Computed values

Compound	Symmetry	Functional	Formation enthalpy [eV atom⁻¹]
Na2CaNb4O8	#189	HSE06	-2.50
Sm6ReO12	P21/c	r2SCAN	-3.34